Task: estimate the r2SCAN on HSE06 geometries result for the Ge_{Si}–O_{C} complex in 4H-silicon carbide (4H polytype, charge +1, spin 1/2, on the hexagonal site of C and the quasi-cubic site of Si, about Cs symmetry, nucleus: C with 4 Si at 1.87 to 1.89 Å, 4.64 Å from the atom with the most spin).
Answer: net spin on the atom (in its Voronoi cell) 0.018 electrons

Task: estimate the r2SCAN on HSE06 geometries result for the point defect Rhᵢ in monoclinic hafnium oxide (charge 0, spin 1/2, about C1 symmetry, nucleus: Hf with 7 O at 2.13 to 2.26 Å and 1 Rh at 2.46 Å, 2.46 Å from the atom with the most spin) (remark: this charge is never the stable one).
Answer: net spin on the atom (in its Voronoi cell) -0.024 electrons

Q: What does PBEsol on HSE06 geometries give for the Au_{Si}–Bi_{Si} complex in diamond cubic silicon (charge +1, spin 3/2, about C3v symmetry, nucleus: Si with 4 Si at 2.35 to 2.36 Å, 5.92 Å from the atom with the most spin, mean of 6 alike) (remark: the ground state is unsure; not a gapped ground state in this method)?
A: The net spin on the atom (in its Voronoi cell) is 0.032 electrons.

Q: What does HSE give for Hg on Ge's site in diamond-cubic Ge (space group Fd-3m) (at the measured lattice, charge -1, spin 1/2, about Cs symmetry, nucleus: Ge with 3 Ge at 2.42 to 2.44 Å and 1 Hg at 2.59 Å, with the most spin) (remark: probably depends on the cell's size; sensitive to the k-mesh)?
A: The net spin on the atom (in its Voronoi cell) is 0.214 electrons, the net s spin on the atom (in its PAW sphere) is 0.014 electrons, the net p spin on the atom (in its PAW sphere) is 0.116 electrons and the net d spin on the atom (in its PAW sphere) is 0.001 electrons.

Q: What does PBEsol on HSE06 geometries give for the Al_{Zr}–N_{O} complex in ordered Hf₀.₅Zr₀.₅O₂ (space group #7) (polar orthorhombic phase, Hf and Zr in alternate (001) planes, charge +1, spin 1/2, on the O site with 1 Hf and 2 Zr at a mean 2.11 Å, about C1 symmetry, nucleus: Hf with 6 O at 2.03 to 2.20 Å and 1 N at 2.34 Å, 2.34 Å from the atom with the most spin)?
A: The net spin on the atom (in its Voronoi cell) is -0.007 electrons.

Task: estimate the PBEsol on HSE06 geometries result for C on N's site next to Si on N's site in β-Si3N4 (space group P63/m) (charge -1, spin 1/2, on the N site with 3 Si at a mean 1.73 Å and the N site with 3 Si at a mean 1.73 Å, about C1 symmetry, nucleus: Si with 3 N at 1.74 to 1.79 Å and 1 C at 1.86 Å, 2.79 Å from the atom with the most spin) (remark: this charge is never the stable one).
Answer: net spin on the atom (in its Voronoi cell) 0.067 electrons

Task: estimate the r2SCAN on HSE06 geometries result for Mg on Si's site next to S on O's site in α-quartz SiO2 (space group P3221) (charge +1, spin 1/2, about C1 symmetry, nucleus: Si with 3 O at 1.59 to 1.61 Å and 1 S at 2.32 Å, 2.32 Å from the atom with the most spin) (remark: this charge is never the stable one).
Answer: net spin on the atom (in its Voronoi cell) 0.003 electrons

Q: What does r2SCAN on HSE06 geometries give for the Mg_{Zr}–Hᵢ complex in baddeleyite (zirconia) (charge 0, spin 1/2, about C1 symmetry, nucleus: O with 1 Mg at 2.12 Å and 3 Zr at 2.15 to 2.26 Å, 2.61 Å from the atom with the most spin) (remark: this charge is never the stable one)?
A: The net spin on the atom (in its Voronoi cell) is 0.035 electrons.

Q: What does HSE give for the B_{Si}–P_{Si} complex in hafnon (hafnium silicate) (charge -1, spin 1/2, about C1 symmetry, nucleus: Hf with 8 O at 2.11 to 2.27 Å, 3.48 Å from the atom with the most spin) (remark: this charge is never the stable one)?
A: The net spin on the atom (in its Voronoi cell) is 0.007 electrons and the net d spin on the atom (in its PAW sphere) is 0.007 electrons.

Task: estimate the HSE result for the Hf_{Al}–Hf_{Al} complex in corundum (alumina) (charge -1, spin 1/2, about Ci symmetry, nucleus: Hf with 6 O at 2.07 to 2.21 Å, part of the defect and with the most spin, mean of 2 alike).
Answer: net spin on the atom (in its Voronoi cell) 0.314 electrons, net s spin on the atom (in its PAW sphere) 0.003 electrons, net p spin on the atom (in its PAW sphere) 0.004 electrons and net d spin on the atom (in its PAW sphere) 0.271 electrons

Task: estimate the r2SCAN on HSE06 geometries result for Co on Sn's site in rutile SnO2 (space group P42/mnm) (charge 0, spin 1/2, about D2h symmetry, nucleus: Co with 6 O at 1.91 to 1.93 Å, part of the defect and with the most spin).
Answer: net spin on the atom (in its Voronoi cell) 0.900 electrons

Task: estimate the DD-PBE0 on HSE06 geometries result for the Cd_{Ga}–Cd_{Ga} complex in 3C-gallium phosphide (charge -1, spin 1/2, about C2v symmetry, nucleus: Cd with 4 P at 2.48 to 2.52 Å, part of the defect, 2.52 Å from the atom with the most spin, mean of 2 alike).
Answer: net spin on the atom (in its Voronoi cell) 0.037 electrons